Simulation summary

Formula & Symmetry & Case & Functional & Result \\
\hline
PtCaGeSi2 & I4mm & (100) surface, 8.5 Å thick & r²SCAN+SOC & E_vac − EF 4.28 eV \\
V2CrMn & Fm-3m & - & PBEsol & ΔHf -0.22 eV per atom \\